When SbNH3F6 (C2/c) is calculated with r2SCAN+rVV10 shifted to the HSE06 gap, the direct-transition absorption onset at α = 1 × 10⁴ cm⁻¹ is 7.69 eV, the calculated absorption onset relative to the band gap is 0.21 eV, the direct-transition absorption onset at α = 10 × 10⁴ cm⁻¹ is 8.07 eV, the absorption coefficient at 589 nm from direct transitions is 0.00 per μm and the ideal solar cell efficiency for a 0.5 μm thick absorber with direct absorption only is 0.0 %.